r2SCAN gives Pd4Sc3Ca in R-3m, no. 166 a mean Bader charge (Ca) of 1.32 e, a mean Bader charge (Sc) of 1.58 e and a mean Bader charge (Pd) of -1.52 e.
r2SCAN gives Nb5Si2P in I4/mcm, no. 140 a mean Bader charge (Nb) of 0.79 e, a mean Bader charge (Si) of -1.18 e and a mean Bader charge (P) of -1.58 e.
r2SCAN gives IrYP in I41md, no. 109 a mean Bader charge (Y) of 1.84 e, a mean Bader charge (Ir) of -1.15 e and a mean Bader charge (P) of -0.69 e.
r2SCAN gives Ta2NiAl in P4mm a mean Bader charge (Ta) of 0.19 e, a mean Bader charge (Ni) of -1.51 e and a mean Bader charge (Al) of 1.12 e.
r2SCAN gives CaBa4H10 in R-3m, no. 166 a mean Bader charge (Ba) of 1.47 e, a mean Bader charge (Ca) of 1.55 e and a mean Bader charge (H) of -0.74 e.
r2SCAN+U+rVV10 gives V2PbCl6 in P-31m, no. 162 a mean Bader charge (Pb) of 1.37 e, a mean Bader charge (V) of 1.46 e and a mean Bader charge (Cl) of -0.72 e.
r2SCAN gives In2MgSr3 in Cmmm, no. 65 a mean Bader charge (Sr) of 1.24 e, a mean Bader charge (Mg) of -0.67 e and a mean Bader charge (In) of -1.52 e.
r2SCAN+rVV10 gives Cs4GeBr6 in R-3c, no. 167 a mean Bader charge (Cs) of 0.84 e, a mean Bader charge (Ge) of 0.99 e and a mean Bader charge (Br) of -0.72 e.
r2SCAN+rVV10 gives C4H16Cl2N8NiS4 in I4, no. 79 a mean Bader charge (Ni) of 0.96 e, a mean Bader charge (C) of 1.00 e, a mean Bader charge (N) of -1.30 e, a mean Bader charge (H) of 0.47 e, a mean Bader charge (S) of -0.17 e and a mean Bader charge (Cl) of -0.71 e.
r2SCAN gives RhNiTi2Sb2 in R3m, no. 160 a mean Bader charge (Ti) of 1.41 e, a mean Bader charge (Ni) of -0.84 e, a mean Bader charge (Rh) of -1.28 e and a mean Bader charge (Sb) of -0.35 e.
r2SCAN gives Ga4ZnAg3Ba2 in P-4m2, no. 115 a mean Bader charge (Ba) of 1.26 e, a mean Bader charge (Ag) of -0.61 e, a mean Bader charge (Zn) of -0.17 e and a mean Bader charge (Ga) of -0.13 e.
r2SCAN gives SnInRhBa in R3m, no. 160 a mean Bader charge (Ba) of 1.22 e, a mean Bader charge (Rh) of -1.01 e, a mean Bader charge (In) of -0.05 e and a mean Bader charge (Sn) of -0.16 e.
r2SCAN predicts that UMg2Li3Se6 in C2/m, no. 12 has a mean Bader charge (Li) of 0.90 e, a mean Bader charge (Mg) of 1.69 e, a mean Bader charge (U) of 2.03 e and a mean Bader charge (Se) of -1.35 e.
r2SCAN gives Sn2MnEr in Pbam, no. 55 a mean Bader charge (Er) of 1.47 e, a mean Bader charge (Mn) of 0.36 e and a mean Bader charge (Sn) of -0.91 e.
r2SCAN+rVV10 predicts that Cs2PSe5 in P-1, no. 2 has a mean Bader charge (Cs) of 0.81 e, a mean Bader charge (P) of 0.52 e and a mean Bader charge (Se) of -0.43 e.
r2SCAN predicts that InLiK2F6 in Fm-3m, no. 225 has a mean Bader charge (K) of 0.90 e, a mean Bader charge (Li) of 0.92 e, a mean Bader charge (In) of 2.16 e and a mean Bader charge (F) of -0.81 e.